Compound & Symmetry & Case & Theory & Remark & ΔE_f [eV] \\
\hline
ZrSSe & P63mc & neutral Zr interstitial, 24-atom cell, from the pure elements & rev-vdW-DF2 & doubtful: it includes the strain energy of another functional's geometry & -3.90 \\
In3Ga2As5 & Cm & neutral In vacancy (site 2 of 3), 30-atom cell, from the pure elements & DFT-r2SCAN & - & 3.44 \\
palladium monoselenide & P-3m1, trigonal & neutral Se on the Pd site (Se_Pd), 36-site supercell, μ_Se at the Se-rich limit & DFT-r2SCAN & - & 1.36 \\
NbWAlC & P-6m2, hexagonal & neutral Nb on the W site (Nb_W), 32-atom supercell, elemental reference states & SCAN & doubtful: it includes the strain energy of another functional's geometry & -1.37 \\
In2Ga4AsSb5 & Pm, monoclinic & neutral Ga vacancy (V_Ga) (site 3 of 4), 24-atom supercell, elemental reference states & DFT-r2SCAN & - & 1.96 \\
MnB2 & P6/mmm & neutral O interstitial, 24-atom cell, Mn-rich & WC & doubtful: it includes the strain energy of another functional's geometry & 3.40 \\
ordered Mg0.75Zn0.25O & Pmm2, orthorhombic & neutral O vacancy (V_O) (site 2 of 4), biaxial ε_∥ = +0.75% in (010) ({0001} in hexagonal indices), 32 atoms/cell, μ_i from the pure elements & DFT-PBE & doubtful: it includes the strain energy of another functional's geometry & 4.81 \\
Be3Ni & I4/mmm, tetragonal & neutral interstitial H atom (H_i), 36-site supercell, μ_Be at the Be-rich limit & DFT-r2SCAN & doubtful: it includes the strain energy of another functional's geometry & 0.66 \\
Te5Se7 & P1 & neutral Se vacancy (site 5 of 7), 36-atom cell, Se-rich & DFT-PBE & doubtful: it includes the strain energy of another functional's geometry & 0.67 \\
Cs2HgGeCl6 & Amm2, orthorhombic & neutral Cl vacancy (V_Cl) (next to 1 Ge and 1 Hg), 30-atom supercell, elemental reference states & PBE+D3(BJ) & doubtful: it includes the strain energy of another functional's geometry & 1.78 \\
HfSSe & P3m1 & neutral Cu interstitial, 36-atom cell, from the pure elements & MACE-MPA-0+D3(BJ) (machine-learned potential) & - & 0.20 \\
ordered Zr0.5Ti0.5N & P4/mmm, tetragonal & neutral Zr vacancy (V_Zr), biaxially strained by +1.5% in the (001) plane, supercell of 32 atoms, pure-element chemical potentials & DFT-r2SCAN & doubtful: it includes the strain energy of another functional's geometry & 3.56 \\
ordered InAs0.25Sb0.75 & P-4m2, tetragonal & neutral As vacancy (V_As), 32-atom supercell, elemental reference states & SevenNet-l3i5 (machine-learned potential) & - & 1.77 \\
NiCuAl & P3m1, trigonal & neutral Ni on the Al site (Ni_Al), 27-atom supercell, elemental reference states & DFT-PBEsol & - & -0.48 \\
Ga2CO & P3m1, trigonal & neutral O vacancy (V_O), 36-atom supercell, elemental reference states & DFT-PBE & - & 4.27 \\
Al2Ni & P-3m1, trigonal & neutral interstitial H atom (H_i), 27-site supercell, μ_Ni at the Ni-rich limit & MACE-MPA-0 (machine-learned potential) & - & 0.35 \\
Ti2CuAl & P4/mmm, tetragonal & neutral Cu vacancy (V_Cu), 32-atom supercell, elemental reference states & PET-OMat-S (machine-learned potential) & - & 1.51 \\
4H-Ge & P63/mmc & neutral Ge vacancy (site 1 of 2), 72-atom cell, from the pure elements & DFT-PBEsol & doubtful & 1.87 \\
ordered Cd0.8Zn0.2Te & Cm, monoclinic & neutral Te vacancy (V_Te) (site 1 of 5), 30-atom supercell, elemental reference states & DFT-PBEsol & - & 2.46 \\
CaAg & Cmcm, orthorhombic & neutral Ag vacancy (V_Ag), 24-site supercell, μ_Ag at the Ag-rich limit & PET-MAD-S 1.6 (machine-learned potential) & - & 0.74 \\
ordered PbS0.6Se0.4 & C2/m, monoclinic & neutral Se vacancy (V_Se), 30-atom supercell, elemental reference states & DFT-PBEsol & - & 2.14 \\
MgZn2O3 & Cm, monoclinic & neutral Mg vacancy (V_Mg) (site 1 of 2), 36-atom supercell, elemental reference states & DFT-PBEsol & - & 8.29 \\
InCu7O4 & C2/m, monoclinic & neutral Cu vacancy (V_Cu) (site 4 of 4), 24-atom supercell, elemental reference states & DFT-r2SCAN & - & 0.59 \\
alpha-AgGaO2 & R-3m & neutral O interstitial, 28-atom cell, from the pure elements & DFT-PBEsol & - & 2.07 \\
HfTa2NbC4 & C2/m, monoclinic & neutral Nb on the Ta site (Nb_Ta), 32-atom supercell, elemental reference states & DFT-PBEsol & - & 0.13 \\
ZrTa4C5 & I4/m, tetragonal & neutral C vacancy (V_C) (next to 4 Ta and 2 Zr), 30-atom supercell, elemental reference states & DFT-PBE & doubtful: it includes the strain energy of another functional's geometry & 0.64 \\
Tc2Al & I4/mmm & neutral H interstitial, 27-atom cell, Al-rich & AM05 & doubtful: it includes the strain energy of another functional's geometry & 0.51 \\
A15 Mo3Os & Pm-3n & neutral Mo vacancy, 32-atom cell, Os-rich & DFT-r2SCAN & - & 2.51 \\
GeBiSbSe4 & R3m, rhombohedral & neutral Se vacancy (V_Se) (next to 3 Ge and 3 Sb), 28-atom supercell, elemental reference states & DFT (LDA) & - & 1.85 \\
Li2Si & R-3m, rhombohedral & neutral Si vacancy (V_Si), 24-site supercell, μ_Si at the Si-rich limit & DFT-r2SCAN & - & 1.24 \\
CuAlTi2O6 & R3, rhombohedral & neutral interstitial Li atom (Li_i), 40-atom supercell, elemental reference states & AM05 & doubtful: it includes the strain energy of another functional's geometry & 0.17 \\
WNbSe2Te2 & P3m1 & neutral Nb-on-Te antisite (next to 3 Nb), 24-atom cell, from the pure elements & vdW-DF2 & doubtful: it includes the strain energy of another functional's geometry & 1.10 \\